gaseous AlCl(NMe2)⁺, singlet, cation of: chloro(dimethylamido)aluminium
functional: ωB97X-D3(BJ)
Hirshfeld charge on the Al atom: 0.94 e
Hirshfeld charge on the Cl atom: -0.02 e
Hirshfeld charge on the dimethylamido ligand: 0.08 e

gaseous AlH(NHtBu)⁺, singlet, cation of: (tert-butylamido)hydridoaluminium
functional: ωB97X-D3(BJ)
Hirshfeld charge on the Al atom: 0.79 e
Hirshfeld charge on the lone H on the central Al: -0.07 e
Hirshfeld charge on the tert-butylamido ligand: 0.28 e